DFT results

Cs3SnPb2Br9 (P-3m1) was studied in PBEsol (remark: doubtful: the cell and its end members may not have kept one structure), where its energy of mixing from CsPbBr3 and CsSnBr3 in the Pm-3m structure equals 0.782 meV/atom.
Within PBE, a (111) film of PtNi3 (about 8 Å thick) is found to have a lattice constant a of 5.167 Å, a mean distance to the nearest neighbour of 2.543 Å and a height between the outermost atoms of 6.344 Å.
Sn3Si4Ge7 (R3m) was studied in SCAN, where its computed gap between filled and empty levels equals 0.000 eV.
Within PBE, neutral Mg on the Ga site in MgScGaO4 (R3m) (28-atom simulation cell) is found to have a mean outward shift of the defect site's first shell of neighbours of 0.063 Å and a largest shift of a host atom of 0.120 Å.
Within PBEsol, CsCl-type BeNi(110) (9.1 Å thick film) is found to have a surface energy of 2.61 J/m2.
Within PBE+D3(BJ), a 2D sheet of GeS2 (P4_2/nmc) (N = 4 layers) is found to have an electron affinity of 4.51 eV.
B1 MgO(110) (10.5 Å thick film) was studied in r2SCAN (remark: doubtful: it includes the strain energy of another functional's geometry), where its surface energy equals 2.47 J/m2. As measured, MgO (Fm-3m) has a mean surface energy of 1.15 J/m² (surface enthalpy, heat of solution).
Within PBE, substitutional Al on the Cd site in Cd2Sn2AsP3 (C2) (1 out of 8) is found to have a computed gap between filled and empty levels of 0.000 eV and a computed widest gap near the Fermi level of 0.231 eV.
HfNbAlC (P-3m1) was studied in LDA, where its density of states within about 0.4 eV of the Fermi level equals 0.350 states/eV per atom.
Within PBEsol, boron subarsenide (B6As) is found to have a static dielectric constant of 8.2.
A (100) film of TiNiSi2 (about 8 Å thick (on the ordered crystal's own axes)) was studied in rSCAN, where its density of states within about 0.2 eV of the Fermi level equals 0.425 states/eV per atom.
antifluorite K2ReCl6 (Fm-3m) was studied in r2SCAN (remark: not the ground state; doubtful: it includes the strain energy of another functional's geometry), where its formation energy equals -1.55 eV/atom. As measured, it has a formation enthalpy of -1333 kJ/mol.